fcc Au(111)/hexagonal NaO(10-10) interface; r2SCAN+rVV10; shortest interfacial contact distance 2.38 Å; interfacial dipole 2.24 eV